[r²SCAN] BiSbS₃ (Immm) (remark: doubtful): D(E) averaged from about 0.2 eV below to about 0.2 eV above EF = 0.324 states/eV per atom
[PBE] Li₃Ag₃Sn₂ (R3m), -1% strain applied along the [11̄00] axis: D(E) averaged from about 0.2 eV below to about 0.2 eV above EF = 0.258 states/eV per atom, E_strained − E_unstrained = -0.213 meV/atom, uniaxial stress (tension positive) = -0.078 GPa